Within r2SCAN+rVV10, orthorhombic Pca2_1 HfO2 with Y and Gd on 6.25% and 6.25% of the cation sites and compensating V_O on 3.12% of the O sites (stress-free, one quasi-random Hf28Y2Gd2O62 cell, uniform polarization reversal with the polar and spacer layers swapping roles) is found to have a mean anion displacement between the two polarization states, relative to the cations of 0.481 Å and a Z* of an anion averaged over its travel of -1.96 e.
Within r2SCAN+rVV10, Al- and Ta-codoped o-ZrO2 (Pca2₁), Al at 6.25% and Ta at 6.25% of the cation sublattice ((001) film at -2% biaxial strain, one quasi-random Zr28Al2Ta2O64 cell, uniform polarization reversal with oxygen crossing the cation planes, through Pbcm) is found to have a mean anion displacement between the two polarization states, relative to the cations of 0.724 Å and a Z* of an anion averaged over its travel of -1.96 e.
Ca and Ti co-doped wurtzite GaN (8.33% and 8.33% of cation sites, respectively) ((0001) film at +2% biaxial strain, one quasi-random Ga40Ca4Ti4N48 cell, uniform polarization reversal through the layered hexagonal structure) was studied in r2SCAN+rVV10, where its mean anion displacement between the two polarization states, relative to the cations equals 1.169 Å and its Z* of an anion averaged over its travel equals -3.10 e.
HfO2 (polar orthorhombic Pca2₁) doped with Gd on 6.25% of the cation sublattice and charge-balanced by vacancies on 1.56% of O sites ((111) film at -3% biaxial strain, one quasi-random Hf30Gd2O63 cell, uniform polarization reversal through the tetragonal structure) was studied in r2SCAN+rVV10, where its mean anion displacement between the two polarization states, relative to the cations equals 0.553 Å and its Z* of an anion averaged over its travel equals -1.96 e.